First-principles data

DFT (PBEsol) run on tetragonal Co2 Hf3 Rh1 (space group P4/mmm, #123) finished: magnetic moment per atom = 0.10 μB per atom
DFT (PBEsol) run on orthorhombic ordered Hg0.5Zn0.5S0.5Se0.5 (space group P2221, #17), (1 1 0)-oriented surface, 12.2 Å film finished: surface energy γ = 0.27 J/m2
DFT (PBEsol) run on orthorhombic YFeO3 (space group Pnma), (001) surface, 5.1 Å film finished: density of states within about 0.2 eV of the Fermi energy = 0.386 states/eV per atom, spin polarization ratio near the Fermi energy = -49.57 %, highest spin moment of any atom = 2.719 Bohr magnetons
r2SCAN+D3(BJ) run on triclinic As4 Ga3 In3 P2 (space group P1, #1), selenium on the arsenic site (site 3 of 4), 1 in 8 finished: calculated width of the largest electronic gap close to EF = 0.334 eV, calculated HOMO-LUMO gap = 0.000 eV
DFT (PBEsol) run on rhombohedral Al8 Cr5 (space group R3m, #160), tin on the aluminum site (next to 9 Al and 3 Cr), 1 in 16 finished: density of states within about 0.4 eV of the Fermi energy = 0.779 states/eV per atom, spin polarization ratio near the Fermi energy = -4.44 %, total spin magnetic moment of the cell = 4.163 Bohr magnetons, highest spin moment of any atom = 0.888 Bohr magnetons
DFT (PBEsol) run on tetragonal Rh3 Ru1 (space group I4/mmm, #139), neutral antisite ruthenium on the rhodium sublattice (site 1 of 2), 32-atom cell finished: density of states within about 0.4 eV of the Fermi energy = 1.173 states/eV per atom
DFT (PBEsol) run on orthorhombic Hf1 Mo3 Si8 Ti4 (space group Pmm2, #25), indium on the silicon site (site 2 of 4), 1 in 16 finished: substitution energy E_sub = 1.34 eV
DFT (PBEsol) run on orthorhombic ordered CoNiGe0.5Si1.5 (space group Fmm2, #42) finished: formation energy from the elements = -0.45 eV atom⁻¹
PBEsol+DMFT run on Sc3RhCo2 (space group P4/mmm), (110) surface, 8.8 Å film finished: maximum PM-phase persistent d-shell moment = 0.480 Bohr magnetons, max. d-shell μ_inst = 1.480 Bohr magnetons, quasiparticle mass renormalisation = 1.442
PET-OMat-S (machine-learned potential) run on orthorhombic Al8 Cu1 Ti3 (space group Imm2, #44), neutral vacancy on the aluminum sublattice (site 7 of 8), 24-atom cell, from the pure elements finished: formation energy E_f = 1.77 eV
DFT (r2SCAN) run on CdCr2S4 (space group I41/amd), Al substituting for Cd, 1 in 4 finished: substitution energy E_sub = -0.49 eV
DFT (r2SCAN) run on tetragonal tungsten trioxide (space group P4/ncc, #130), aluminum on the tungsten site, 1 in 8 (remark: doubtful) finished: total spin magnetic moment of the cell = 3 Bohr magnetons
HSE12 run on Ca1 Pd2 Sn1, (001) film, about 11 Å thick (on the ordered crystal's own axes), with Mg for the outermost Ca (remark: doubtful) finished: electron work function = 4.00 eV
r2SCAN+SOC run on monoclinic Ru1 Ta1 Ti4 (space group C2/m, #12), (1 1 0)-oriented surface, 11.6 Å film finished: surface energy γ = 2.28 J/m2
DFT (r2SCAN) run on TaWN (space group P4/nmm), Nb substituting for Ta, 1 in 8 finished: substitution energy E_sub = -0.10 eV
DFT (r2SCAN) run on tetragonal Cu2 Sn1 (space group P4/nmm, #129), gallium on the tin site, 1 in 8 finished: density of states within about 0.4 eV of the Fermi energy = 0.306 states/eV per atom